- Cu2ZnSiSSe3 in No. 1: HSE06 hybrid DFT density 4.913 g/cm³, mean distance to the nearest neighbour 2.273 Å
- MoPd7 in No. 139, -2.25% biaxial strain in the (100) plane: rev-vdW-DF2 density of states within about 0.2 eV of the Fermi level 0.913 states/eV per atom
- CsTlTcFCl5 in No. 105: HSE06 hybrid DFT (remark: doubtful: it includes the strain energy of another functional's geometry) formation energy -1.29 eV per atom
- Ba2Ir2Al7In in No. 10: r2SCAN meta-GGA (remark: doubtful) density of states within about 0.4 eV of the Fermi level 0.301 states/eV per atom
- Cs2UO4 in I4/mmm, +2.25% biaxial strain in the (001) plane: r2SCAN+D3(BJ) lowest optical phonon at the zone centre (negative if imaginary) 66.68 cm⁻¹, mean electronic relative permittivity 3.802, long-wavelength refractive index (mean over directions) 1.950, birefringence (extraordinary less ordinary index) -0.221
- Ta2Nb4As3Bi3 in Cm: HSE06 hybrid DFT (remark: doubtful: it includes the strain energy of another functional's geometry) formation energy -0.21 eV per atom
- C4H8N10O8 in No. 2, at 4.5 GPa: r2SCAN+rVV10 calculated band gap 2.71 eV
- HfPd2Al in No. 194: PET-OMAD-S (machine-learned potential) volume 16.5 Å³ per atom
- TaNb2MoW12 in Fmmm, at 8 GPa: HSE06 hybrid DFT density of states within about 0.4 eV of the Fermi level 0.326 states/eV per atom
- PdHgIn4 in P4/mmm: r2SCAN meta-GGA formation energy -0.25 eV per atom
- Sn2ZrS3Te3 in No. 156: r2SCAN+rVV10 formation energy -0.68 eV per atom
- CdRhBr6 in R-3: MS0 calculated band gap 0.00 eV
- ζ′-Au5Sn, +3% biaxial strain in the (0001) plane: HISS+SOC (remark: doubtful: the k-mesh, or the interpolation on it, may be too coarse) density of states within about 0.2 eV of the Fermi level 0.266 states/eV per atom
- GaB2As2Sb in No. 44: HSE06 hybrid DFT calculated band gap 0.00 eV
- LaInZnTe3 in No. 63: HSE06 hybrid DFT calculated smallest direct gap 1.728 eV
- Zn2Al3 in No. 164: WC density of states within about 0.2 eV of the Fermi level 0.382 states/eV per atom
- Cu2O in No. 136: DFT (PBEsol) density 7.140 g/cm³, mean distance to the nearest neighbour 1.918 Å, lattice constant a 4.921 Å, lattice constant c 2.749 Å, mean distance from the Cu site to its 3 nearest neighbours 2.026 Å [experimental value: Cu2O (cubic, Pn-3m): density 6 g/cm³]
- Ni4GaGe3 in No. 146: DFT (PBEsol) density 8.704 g/cm³, mean distance to the nearest neighbour 2.398 Å, lattice constant a 6.508 Å, lattice constant c 8.150 Å, mean distance from the Ni site to its 13 nearest neighbours 2.653 Å
- CoSeS in No. 31, spins alternating (110) planes: DFT (PBEsol) density of states within about 0.4 eV of the Fermi level 0.745 states/eV per atom, largest spin moment on one atom 0.000 μB, energy relative to the ferromagnetic start 1.27 meV per Co atom
- ZrMoSn2S8 in No. 12: MACE-MPA-0 (machine-learned potential) formation energy -0.68 eV per atom
- Li2PtBr6 in No. 225: HSE06 hybrid DFT formation energy -0.83 eV per atom
- Cs2NiRhS4 in P2/c, -2% uniaxial strain along [010]: HSE12 net magnetic moment 0.12 μB per atom
- ZrNbGe in No. 129: DFT-LDA density of states within about 0.2 eV of the Fermi level 0.414 states/eV per atom
- Li7Mg5Ni4Ag2 in No. 8, -1% biaxial strain in the (001) plane: DFT (PBEsol) calculated band gap 0.00 eV
- A15 V3Pd in Pm-3n, +2.25% shear strain between [001] and [110]: MEAM (force field) energy relative to the unstrained cell 1.454 meV/atom, shear stress 1.445 GPa
- Sr4Cr3O10 in No. 139, +1.6% biaxial strain in the (001) plane: r2SCAN meta-GGA (remark: not the ground state) volume 12.2 Å³ per atom
- Co4CdIn3 in No. 123: r2SCAN meta-GGA elastic constant C33 213.7 GPa, elastic constant C44 95.77 GPa, Poisson's ratio (Hill average) 0.291, longitudinal speed of sound in a polycrystal 4.996 km/s, transverse speed of sound in a polycrystal 2.712 km/s, elastic Debye temperature 368.3 K
- rhombohedral Bi2Te3 in No. 166, +1.6% uniaxial strain along [0001]: HLE17 hole mass (harmonic mean over directions) 0.268 m_e [experimental value: unstrained Bi2Te3 (R-3m): hole mass 0.2 m_e (300 K)]
- CdZn2Se3 in No. 156: r2SCAN meta-GGA volume 24.7 Å³ per atom
- HfTa2VC3 in No. 160: r2SCAN meta-GGA formation energy -0.65 eV per atom
- Sr2ScAuO6 in Fm-3m, at 3 GPa: HSE06 hybrid DFT (remark: doubtful) hole mass (harmonic mean over directions) 2.479 m_e
- Pb4S2SeTe in R-3m, R-3m order with 20% unlike pairs: SevenNet-0 (machine-learned potential) shear modulus (Hill average) 20.06 GPa, Young's modulus (Hill average) 52.16 GPa, elastic constant C11 67.75 GPa, elastic constant C12 26.31 GPa, elastic constant C13 35.61 GPa, elastic constant C33 60.90 GPa